Computed values

Al$_4$GeS$_7$ (Pmn2$_1$, no. 31), electron carriers by HSE06 + SOC → maximum power factor divided by relaxation time at 300 K 9.3 ×10¹⁰ W/(m K² s), maximum power factor divided by relaxation time at 600 K 18 ×10¹⁰ W/(m K² s), maximum power factor divided by relaxation time at 900 K 20 ×10¹⁰ W/(m K² s)
BiCuSe$_2$ (Pnma, no. 62), electron carriers by r2SCAN + SOC (remark: The undoped crystal's own electrons and holes change the coefficient by 10 μV/K or more up to 10¹⁹ per cm³ at 600 K and up to 10²⁰ at 900 K, and the second set's often at heavier doping and lower temperature too. Those values hang on the gap, and on giving electrons and holes the same relaxation time. r2SCAN usually makes a gap too narrow. HSE06 gives these bands a gap of 0.75 eV) → maximum power factor divided by relaxation time at 300 K 24 ×10¹⁰ W/(m K² s), maximum power factor divided by relaxation time at 600 K 50 ×10¹⁰ W/(m K² s), maximum power factor divided by relaxation time at 900 K 65 ×10¹⁰ W/(m K² s)
Sr₂ScAlS₅ (Cmc2₁, No. 36), negative charge carriers (e⁻) by HSE06 + SOC → maximum power factor divided by relaxation time at 300 K 4.3 ×10¹⁰ W/(m K² s), maximum power factor divided by relaxation time at 600 K 12 ×10¹⁰ W/(m K² s), maximum power factor divided by relaxation time at 900 K 17 ×10¹⁰ W/(m K² s)
chalcopyrite GaAlN$_2$, holes in the valence band by HSE06 + SOC → maximum power factor divided by relaxation time at 300 K 30 ×10¹⁰ W/(m K² s), maximum power factor divided by relaxation time at 600 K 77 ×10¹⁰ W/(m K² s), maximum power factor divided by relaxation time at 900 K 120 ×10¹⁰ W/(m K² s)
HgCdTe$_2$ (I-42d, no. 122), holes in the valence band by HSE06 + SOC → maximum power factor divided by relaxation time at 900 K with a Seebeck coefficient magnitude of at least 100 μV/K 27 ×10¹⁰ W/(m K² s)
Sb$_2$SeS$_2$ (C2/m, no. 12), holes in the valence band by HSE06 + SOC → maximum power factor divided by relaxation time at 300 K 7.5 ×10¹⁰ W/(m K² s), maximum power factor divided by relaxation time at 600 K 20 ×10¹⁰ W/(m K² s), maximum power factor divided by relaxation time at 900 K 33 ×10¹⁰ W/(m K² s)
indium triphosphide (R-3m, no. 166), holes in the valence band by HSE06 + SOC → maximum power factor divided by relaxation time at 300 K 5.9 ×10¹⁰ W/(m K² s), maximum power factor divided by relaxation time at 600 K 17 ×10¹⁰ W/(m K² s), maximum power factor divided by relaxation time at 900 K 28 ×10¹⁰ W/(m K² s)
Hf$_2$ZrPt$_4$Sb$_4$ (I-42m, no. 121), holes in the valence band by r2SCAN + SOC (remark: The undoped crystal's own electrons and holes change the coefficient by 10 μV/K or more up to 10¹⁸ per cm³ at 900 K, and the second set's often at heavier doping and lower temperature too. Those values hang on the gap, and on giving electrons and holes the same relaxation time. HSE06 gives these bands a gap of 1.33 eV) → maximum power factor divided by relaxation time at 300 K with a Seebeck coefficient magnitude of at least 100 μV/K 13 ×10¹⁰ W/(m K² s)
orthorhombic SrPbO3 (Pnma), electrons by r2SCAN + SOC (remark: The undoped crystal's own electrons and holes change the coefficient by 10 μV/K or more up to 10¹⁸ per cm³ at 900 K, and the second set's often at heavier doping and lower temperature too. Those values hang on the gap, and on giving electrons and holes the same relaxation time. r2SCAN usually makes a gap too narrow. HSE06 gives these bands a gap of 1.36 eV) → maximum power factor divided by relaxation time at 300 K 3.2 ×10¹⁰ W/(m K² s), maximum power factor divided by relaxation time at 600 K 9.2 ×10¹⁰ W/(m K² s), maximum power factor divided by relaxation time at 900 K 18 ×10¹⁰ W/(m K² s)
BaAl$_2$Si$_3$O$_4$N$_4$ (Cmc2$_1$, no. 36), electron carriers by r2SCAN + SOC → maximum power factor divided by relaxation time at 300 K 3.1 ×10¹⁰ W/(m K² s), maximum power factor divided by relaxation time at 600 K 8.1 ×10¹⁰ W/(m K² s), maximum power factor divided by relaxation time at 900 K 14 ×10¹⁰ W/(m K² s)
half-Heusler NdPdBi, holes in the valence band by r2SCAN + SOC (remark: The undoped crystal's own electrons and holes change the coefficient by 10 μV/K or more up to 10¹⁹ per cm³ at 300 K, up to 10¹⁹ at 600 K and up to 10²⁰ at 900 K, and the second set's often at heavier doping and lower temperature too. Those values, of which some even have their sign reversed, hang on the gap, and on giving electrons and holes the same relaxation time. In the DFT code and without spin-orbit coupling, HSE06 gives these bands a gap of 0.35 eV) → maximum power factor divided by relaxation time at 900 K with a Seebeck coefficient magnitude of at least 100 μV/K 18 ×10¹⁰ W/(m K² s)
Ca$_2$ZnP$_2$ (Cmc2$_1$, no. 36), holes in the valence band by r2SCAN + SOC → maximum power factor divided by relaxation time at 300 K 7.2 ×10¹⁰ W/(m K² s), maximum power factor divided by relaxation time at 600 K 23 ×10¹⁰ W/(m K² s), maximum power factor divided by relaxation time at 900 K 40 ×10¹⁰ W/(m K² s)
antimony(III) phosphate (P2$_1$/m, no. 11), electron carriers by r2SCAN + SOC → maximum power factor divided by relaxation time at 300 K 14 ×10¹⁰ W/(m K² s), maximum power factor divided by relaxation time at 600 K 33 ×10¹⁰ W/(m K² s), maximum power factor divided by relaxation time at 900 K 45 ×10¹⁰ W/(m K² s)
TlCu$_3$Se$_2$ (C2/m, no. 12), electron carriers by r2SCAN + SOC (remark: The undoped crystal's own electrons and holes change the coefficient by 10 μV/K or more up to 10¹⁸ per cm³ at 300 K, up to 10²⁰ at 600 K and up to 10²⁰ at 900 K, and the second set's often at heavier doping and lower temperature too. Those values hang on the gap, and on giving electrons and holes the same relaxation time. r2SCAN usually makes a gap too narrow. HSE06 gives these bands a gap of 0.62 eV) → maximum power factor divided by relaxation time at 300 K with a Seebeck coefficient magnitude of at least 100 μV/K 10 ×10¹⁰ W/(m K² s)
TlAgI$_2$ (I4/mcm, no. 140), electron carriers by r2SCAN + SOC → maximum power factor divided by relaxation time at 300 K 3.2 ×10¹⁰ W/(m K² s), maximum power factor divided by relaxation time at 600 K 9.2 ×10¹⁰ W/(m K² s), maximum power factor divided by relaxation time at 900 K 17 ×10¹⁰ W/(m K² s)
Ga$_3$O$_3$(PO$_4$) (R3m, no. 160), electron carriers by r2SCAN + SOC → maximum power factor divided by relaxation time at 300 K 2.5 ×10¹⁰ W/(m K² s), maximum power factor divided by relaxation time at 600 K 6.8 ×10¹⁰ W/(m K² s), maximum power factor divided by relaxation time at 900 K 12 ×10¹⁰ W/(m K² s)